DFT results

Q: What does MACE-MPA-0 (machine-learned potential) give for Rh4MoTi5 (P4/mmm)?
A: The modulus of rigidity (Hill average) is 42.03 GPa, the polycrystalline Young's modulus (Hill) is 116.4 GPa, the second-order elastic constant C11 is 209.2 GPa, the second-order elastic constant C12 is 161.2 GPa, the second-order elastic constant C13 is 135.2 GPa and the second-order elastic constant C33 is 232.6 GPa.

Task: estimate the SevenNet-0 (machine-learned potential) result for CuPtF6 (P-1) (remark: doubtful).
Answer: modulus of rigidity (Hill average) 11.21 GPa, polycrystalline Young's modulus (Hill) 30.17 GPa, ν (Hill average) 0.346, longitudinal acoustic velocity (polycrystalline average) 2.829 km/s, polycrystalline shear wave velocity 1.374 km/s and Debye temperature from elastic constants 195.4 K

Task: estimate the PET-OMat-S (machine-learned potential) result for Ag2Sr (P6/mmm).
Answer: modulus of rigidity (Hill average) 15.45 GPa, polycrystalline Young's modulus (Hill) 40.60 GPa, second-order elastic constant C11 70.31 GPa, second-order elastic constant C12 43.51 GPa, second-order elastic constant C13 22.66 GPa and second-order elastic constant C33 37.78 GPa

Q: What does PET-OMat-S (machine-learned potential) give for TiTaCo4Pt2 (Pmm2)?
A: The modulus of rigidity (Hill average) is 116.1 GPa, the polycrystalline Young's modulus (Hill) is 292.9 GPa, the ν (Hill average) is 0.261, the longitudinal acoustic velocity (polycrystalline average) is 5.161 km/s, the polycrystalline shear wave velocity is 2.935 km/s and the Debye temperature from elastic constants is 411.4 K.

Q: What does MACE-MPA-0 (machine-learned potential) give for ordered Nb0.125Ta0.875 (P4/mmm)?
A: The modulus of rigidity (Hill average) is 32.37 GPa, the polycrystalline Young's modulus (Hill) is 92.05 GPa, the second-order elastic constant C11 is 238.9 GPa, the second-order elastic constant C12 is 175.3 GPa, the second-order elastic constant C13 is 173.8 GPa and the second-order elastic constant C33 is 237.9 GPa.

Q: What does BEEF-vdW give for ZnKP (P-6m2)?
A: The modulus of rigidity (Hill average) is 25.11 GPa, the polycrystalline Young's modulus (Hill) is 61.19 GPa, the second-order elastic constant C11 is 106.8 GPa, the second-order elastic constant C12 is 28.83 GPa and the second-order elastic constant C13 is 7.43 GPa.

Task: estimate the PET-OMAD-S (machine-learned potential) result for Pd3ZrTe2Se6 (P1).
Answer: modulus of rigidity (Hill average) 15.64 GPa, polycrystalline Young's modulus (Hill) 42.40 GPa, ν (Hill average) 0.355, longitudinal acoustic velocity (polycrystalline average) 3.098 km/s, polycrystalline shear wave velocity 1.468 km/s and Debye temperature from elastic constants 176.2 K

Q: What does SevenNet-0 (machine-learned potential) give for CuPt3CaB (P6/mmm)?
A: The modulus of rigidity (Hill average) is 39.27 GPa, the polycrystalline Young's modulus (Hill) is 108.2 GPa, the second-order elastic constant C11 is 201.5 GPa, the second-order elastic constant C12 is 122.9 GPa, the second-order elastic constant C13 is 119.2 GPa and the second-order elastic constant C33 is 209.0 GPa.